DFT results

Calculations on the (100) facet of BaCuSi [No. 129] (slab thickness = 6.2 Å) with rev-vdW-DF2 yield a density of states within about 0.2 eV of the Fermi energy of 0.645 states/eV per atom.
With LDA, we obtain for the (001) facet of Nb<sub>6</sub>WMo<sub>5</sub> [No. 71] (slab thickness = 20.3 Å) a density of states within about 0.2 eV of the Fermi energy of 0.740 states/eV per atom.